With SCAN+rVV10, we obtain for TiNbAu (#129) a near-Fermi-level density of states (DOS, window half-width ≈ 0.2 eV) of 0.833 states/eV per atom.

Calculations on In3GaAlAs5 (R3m) with r2SCAN+D4 (remark: doubtful: it includes the strain energy of another functional's geometry) yield a formation energy of -0.41 eV per atom.